Computed values

Within MACE-MPA-0 (machine-learned potential), trigonal AlCo₂Pb₂ (P3̄m1) (+2% biaxial strain in the (0001) plane, other dimensions held) (remark: doubtful: it relaxed to a cell whose proportions differ from the given one's by over 8%) is found to have an energy relative to the unstrained cell of 7.635 meV/atom and a mean in-plane stress, positive in tension of 2.834 GPa.

orthorhombic Hf₃O₈Zr (Amm2) (+3% uniaxial strain along [001]) was studied in PBEsol, where its energy relative to the unstrained cell equals 8.254 meV/atom and its uniaxial stress, positive in tension equals 8.083 GPa.

tetragonal BiMn₂O₆Sr (I4mm) (-1.2% uniaxial strain along [100]) was studied in MACE-MPA-0 (machine-learned potential), where its energy relative to the unstrained cell equals 1.040 meV/atom and its uniaxial stress, positive in tension equals -2.301 GPa.

Within PBE+D3(BJ), monoclinic As₂Se₃ (arsenic(III) selenide) (C2/m) (+2% biaxial strain in the (100) plane, other dimensions held) is found to have an energy relative to the unstrained cell of 6.127 meV/atom and a mean in-plane stress, positive in tension of 2.029 GPa.